Computed values

## indium aluminum telluride InAlTe3 (space group Cc), (010) surface plane, 12.9 Å thick film
PBEsol results
E_vac − E_CBM: 4.2 eV

## Sr2HgAsSb (space group Cmc21), (100) surface, 9.2 Å film
HSE06 results
E_vac − E_CBM: 2.9 eV

## vanadium(IV) selenide, nanosheet
HLE16 results
E_vac − E_CBM: 7.0 eV

## MgSnGe2O6 (space group R3), nanosheet, 3-layer-thick film
HSE06 results
remark: doubtful
E_vac − E_CBM: 2.5 eV

## barium yttrium oxide Ba3Y2O6 (space group I4/mmm), (101) surface plane, 12.8 Å thick film
PBEsol results
E_vac − E_CBM: 1.3 eV

## potassium scandium selenide KScSe2 (space group R3m), (11-20) surface plane, 9.8 Å thick film
HSE06 results
E_vac − E_CBM: 2.4 eV

## indium aluminum antimonide In2Al3Sb5 (space group I-4m2), (100) surface plane, 8.9 Å thick film
AM05 results
E_vac − E_CBM: 3.8 eV

## Zn2SeTe (space group Cm), (010) surface, 4.1 Å film
r2SCAN+D4 results
E_vac − E_CBM: 3.0 eV

## Bi5SbSe3Te6, neutral Va_Te defect (site 5 of 6) in a sheet, periodic cell with 30 atoms
r2SCAN+rVV10 results
remark: doubtful
E_vac − E_CBM: 4.6 eV

## calcium lanthanum silver telluride CaLaAgTe3 (space group P21/m), (010) surface plane, 4.3 Å thick film
TASK results
E_vac − E_CBM: 3.0 eV

## cesium iron gallium fluoride CsFeGaF6 (space group P312), (11-20) surface plane, 10.8 Å thick film
HSE06 results
E_vac − E_CBM: 2.3 eV

## (100)-oriented Cu2HfS2Se surface (space group C2/m), 9.2 Å thick film
HSE12 results
E_vac − E_CBM: 3.3 eV

## Rb2TeBr6 (space group I4/m), (101) surface, 12.4 Å film
HSEsol results
E_vac − E_CBM: 3.7 eV

## Tl2Cu2SnSe4 (space group Fmm2), (110) surface, 4.0 Å film
LDA results
E_vac − E_CBM: 4.4 eV

## (100)-oriented YAsO surface (space group Imm2), 3.9 Å thick film
r2SCAN results
E_vac − E_CBM: 3.5 eV

## cadmium mercury selenide CdHg2Se3 (space group Cc), (010) surface plane, 6.5 Å thick film
PBEsol results
E_vac − E_CBM: 4.5 eV